CoCl2, sheet, two layers, parallel, Cl over Co by DFT (LDA) => maximum site-projected spin moment 2.404 μ_B